DFT results

C-type yttrium(III) oxide, substitutional potassium on the yttrium site, at the 8a Wyckoff position with 6 O nearest neighbours, average distance 2.28 Å by DD-RSH-CAM => Δr(K) from the lattice site, q = +1 0.20 Å, nearest-neighbour K–O distance, charge state 0 2.52 Å, Δr(K) from the lattice site, q = 0 0.13 Å